First-principles data

crystal, symmetry, functional, remark, result
hexagonal Ti3Rh2IrGa3, "P-62m, hexagonal", DFT-r2SCAN, -, imaginary dielectric function ε_2 (interband only) at 0.5 eV 16; imaginary dielectric function ε_2 (interband only) at 0.75 eV 31; imaginary dielectric function ε_2 (interband only) at 1 eV 33; imaginary dielectric function ε_2 (interband only) at 1.25 eV 26; imaginary dielectric function ε_2 (interband only) at 1.5 eV 21; imaginary dielectric function ε_2 (interband only) at 2 eV 29
Mg2IrBi, P4/mmm, DFT-r2SCAN, "metallic, and in good metals electrons carry most of the heat", B/G ratio 4.27; longitudinal wave velocity 3.07 km s⁻¹; transverse wave speed c_T 1.30 km s⁻¹; Debye velocity 1.46 km s⁻¹; characteristic Debye temperature Θ 159 K; minimum lattice thermal conductivity 0.42 W m-1 K-1
orthorhombic Rb2CaZnAs2, "Ibam, orthorhombic", r2SCAN+rVV10, -, hole effective mass along the a axis 0.57 m_e; hole effective mass along c 2.7 m_e; hole effective mass along b 4.5 m_e
Sc5InGa6, Immm, DFT-r2SCAN, -, DOS(E_F) 0.42 per eV per atom
monoclinic LiUNbO6, "P21/c, monoclinic", DFT-r2SCAN, -, electric field gradient V_zz at Nb 8.26 ×10²¹ V/m²; η_Q(Nb) 0.79; magnitude of the Nb quadrupole coupling constant 63.9 MHz; highest NQR transition frequency for Nb 10.1 MHz
Ca4CrN4, P-1, DFT-r2SCAN, -, mean Ca Bader volume 13.2 Å3; mean Cr Bader volume 9.2 Å3; mean N Bader volume 18.4 Å3
monoclinic Bi4MnTe7, "C2/m, monoclinic", r2SCAN+rVV10, -, mean Bi Bader volume 27.5 Å3; mean Mn Bader volume 14.6 Å3; mean Te Bader volume 39.7 Å3
hexagonal LuPdAl, "P-62m, hexagonal", DFT-r2SCAN, -, mean Bader charge on lutetium atoms 1.61 e; mean Bader charge on palladium atoms -2.45 e; mean Bader charge on aluminum atoms 0.84 e
MgSO4, I-4, DFT-r2SCAN, -, electron DOS effective mass 0.60 m_e; effective density of states in the conduction band at 300 K 1.2e+19 cm^-3; gap to the next-higher conduction band 3.05 eV; hole effective mass 26 m_e; m_h* (DOS) 28 m_e; effective DOS N_v (T = 300 K) 3.7e+21 cm^-3
Cs4Rb3KH8, R-3m, r2SCAN+SOC, -, VB spin splitting 0.00 meV; valence-band spin-splitting coefficient α 0.00 eV Å; spin-orbit-induced spin splitting in the conduction band 0.00 meV; conduction-band spin-splitting coefficient α 0.00 eV Å
triclinic C10H13N2O7Re, "P-1, triclinic", r2SCAN+rVV10, -, mean Bader charge on nitrogen atoms -1.17 e; mean Bader charge on hydrogen atoms 0.22 e; mean Bader charge on rhenium atoms 1.59 e; mean Bader charge on carbon atoms 0.66 e; mean Bader charge on oxygen atoms -1.24 e
monoclinic RbNbOCl4, "C2, monoclinic", r2SCAN+rVV10 shifted to the HSE06 gap, -, refractive index along the b axis at 589 nm 1.91; n(589 nm) at 34° from c 2.03; index of refraction at 589 nm along a principal axis tilted 15° from a 2.06
K6SnI8, Fm-3m, r2SCAN+rVV10, -, energy above hull (E_hull) 9 meV/atom; cohesive energy E_c 2.83 eV atom⁻¹; theoretical density 3.37 g/cm3; formation energy with SOC -1.437 eV atom⁻¹
orthorhombic Ba2CaBiO5, "Cmc21, orthorhombic", DFT-r2SCAN, -, n(O 2p) per atom summed over filled states 5.2; barycentre of the filled part of the O 2p band referenced to the Fermi energy -2.59 eV
C10H13N5O4, P21, r2SCAN+rVV10, -, formation enthalpy -0.30 eV atom⁻¹
orthorhombic Y2PSe, "Pmmn, orthorhombic", DFT-r2SCAN, -, DOS(E_F) 0.27 per eV per atom
monoclinic VSe3, "P21/m, monoclinic", r2SCAN+rVV10, -, in-plane electron effective mass 0.56 m_e; electron DOS effective mass 2.2 m_e; effective density of states in the conduction band at 300 K 8.2e+19 cm^-3; CB1–CB2 separation within the CBM spin channel 0.05 eV; hole effective mass 1.7 m_e; hole mass m_h along the layers 1.7 m_e
Cs2NaGaF6, R-3m, DFT-r2SCAN, -, V/N 16.9 A^3/atom
triclinic C30H28O4S4, "P-1, triclinic", r2SCAN+rVV10 shifted to the HSE06 gap, -, static index of refraction (electronic only) 1.85; high-frequency relative permittivity 3.43; 589 nm refractive index 1.92; birefringence in the long-wavelength limit 0.289; optical anisotropy Δn (589 nm) 0.342; ν_d 18
tetragonal BaRhAsF, "P4/nmm, tetragonal", DFT-r2SCAN, -, logarithmic derivative of the magnetic moment with respect to volume 1.94; bulk modulus 72.3 GPa
monoclinic Er5S7, "C2/m, monoclinic", DFT-r2SCAN, -, intensity reflection coefficient at 450 nm 19 %; intensity reflection coefficient at 550 nm 15 %; intensity reflection coefficient at 633 nm 14 %; intensity reflection coefficient at 650 nm 14 %
Hf2MnZn, P4/mmm, DFT-r2SCAN, -, ħω_p 3.75 eV; Fermi-surface rms average of v_F 3.61 ×10⁵ m/s; bulk resistivity × electron mean free path 13.7 ×10⁻¹⁶ Ω m²; plasma frequency along the direction where it is lowest 3.31 eV; Drude plasma energy (maximum over directions) 4.50 eV; electrical resistivity times electron mean free path (ρ·λ) for transport along the best axis 10.4 ×10⁻¹⁶ Ω m²
monoclinic NaMn6(P3O10)(P2O7)2, "P21/m, monoclinic", r2SCAN+U, -, K_0 94 GPa
orthorhombic Ni5Pt6Ga, "Cmmm, orthorhombic", DFT-r2SCAN, -, theoretical density 15.9 g/cm3
tetragonal Mg4HfPd15, "P4/mmm, tetragonal", DFT-r2SCAN, -, 5d-projected local density of states at the Fermi level per eV per hafnium atom 0.48; 4d-projected local density of states at the Fermi level per eV per palladium atom 0.82
orthorhombic BaRh, "Cmcm, orthorhombic", DFT-r2SCAN, -, electric field gradient V_zz at Ba 3.84 ×10²¹ V/m²; η_Q(Ba) 0.53; magnitude of the Ba quadrupole coupling constant 21.9 MHz; highest NQR transition frequency for Ba 11.5 MHz; electric field gradient V_zz at Rh 4.57 ×10²¹ V/m²; η_Q(Rh) 0.58
BeP, C2/m, DFT-r2SCAN, -, energy above hull (E_hull) 65 meV/atom; cohesive energy E_c 3.88 eV atom⁻¹; theoretical density 2.23 g/cm3
trigonal Sr2MgZn6, "P-3m1, trigonal", DFT-r2SCAN, -, imaginary dielectric function ε_2 (interband only) at 3 eV 5.8; imaginary dielectric function ε_2 (interband only) at 5 eV 2.9
Ca4Ta2O9, Pbcn, DFT-HSE06, -, calculated lowest direct bandgap 6.27 eV; calculated E_g (with SOC) 6.24 eV; calculated minimum direct band gap with spin-orbit coupling 6.24 eV
trigonal Cs2AmBr6, "P-3m1, trigonal", r2SCAN+rVV10, -, electron DOS effective mass 3.3 m_e; effective density of states in the conduction band at 300 K 1.5e+20 cm^-3; CB1–CB2 separation within the CBM spin channel 0.05 eV; exchange splitting between the conduction band minima of the two spin channels 2.54 eV; hole effective mass 1.5 m_e; m_h* (DOS) 1.1 m_e
Fr2NpCl6, Fm-3m, r2SCAN+U, -, absolute local spin moment on Np including SOC 2.73 μB; net spin moment μ_S from a spin-orbit calculation 2.87 μB per formula unit
cubic Ba2YHfO6, "Fm-3m, cubic", DFT-r2SCAN, -, ħω_p 1.89 eV; Fermi-surface rms average of v_F 2.04 ×10⁵ m/s; bulk resistivity × electron mean free path 29.1 ×10⁻¹⁶ Ω m²; transport spin polarization P_t -100 %